Computed values

formula & symmetry & theory & result \\
\hline
SrCaFe$_4$As$_4$ & Cmmm, No. 65 & DFT (PBE) & calculated density 6.140 g/cm3; ⟨d$_{NN}$⟩ 2.501 Å; unit cell dimension a 5.637 Å; b-axis lattice constant 11.07 Å; cell parameter along the c axis 5.639 Å; average distance between Sr and its 22 nearest neighbours 3.501 Å \\
Mg$_4$Sn$_3$SiN$_8$ & P3m1, No. 156 & DFT (PBEsol) & calculated density 4.689 g/cm3; ⟨d$_{NN}$⟩ 1.941 Å; unit cell dimension a 6.674 Å; cell parameter along the c axis 5.449 Å; average distance from Si to the nearest atom 1.670 Å; average distance from Sn to the nearest atom 1.987 Å \\
In2GaAlO6 & Cm & DFT (PBEsol) & calculated density 6.248 g/cm3; ⟨d$_{NN}$⟩ 1.947 Å; unit cell dimension a 11.23 Å; b-axis lattice constant 3.101 Å; cell parameter along the c axis 6.654 Å; β (conventional cell) 104.3 ° \\
Ga5N4As & Cm & DFT (PBE) & calculated density 5.829 g/cm3; ⟨d$_{NN}$⟩ 2.027 Å; unit cell dimension a 11.23 Å; b-axis lattice constant 3.368 Å; cell parameter along the c axis 8.322 Å; β (conventional cell) 119.8 ° \\
Co6PdPtSi8 & R3 & DFT (PBE) & calculated density 7.770 g/cm3; ⟨d$_{NN}$⟩ 2.355 Å; unit cell dimension a 6.399 Å; cell parameter along the c axis 15.91 Å; average distance between Pd and its 13 nearest neighbours 2.623 Å; average distance between Pt and its 13 nearest neighbours 2.637 Å \\
Hf$_2$TaNbTi$_4$O$_{16}$ & Imm2, No. 44 & DFT (PBEsol) & calculated density 6.626 g/cm3; ⟨d$_{NN}$⟩ 1.971 Å; unit cell dimension a 6.621 Å; b-axis lattice constant 6.699 Å; cell parameter along the c axis 12.18 Å; average distance between Nb and its 6 nearest neighbours 2.013 Å \\
Sc2AlGaO6 & R3 & DFT (PBE) & calculated density 4.446 g/cm3; ⟨d$_{NN}$⟩ 1.955 Å; unit cell dimension a 5.171 Å; cell parameter along the c axis 13.68 Å; average distance between Al and its 6 nearest neighbours 1.953 Å; average distance between Sc and its 6 nearest neighbours 2.136 Å \\
HfSn$_2$SiO$_8$ & C2, No. 5 & DFT (PBE) & calculated density 3.579 g/cm3; ⟨d$_{NN}$⟩ 1.817 Å; unit cell dimension a 7.966 Å; b-axis lattice constant 8.245 Å; cell parameter along the c axis 8.081 Å; β (conventional cell) 90.35 ° \\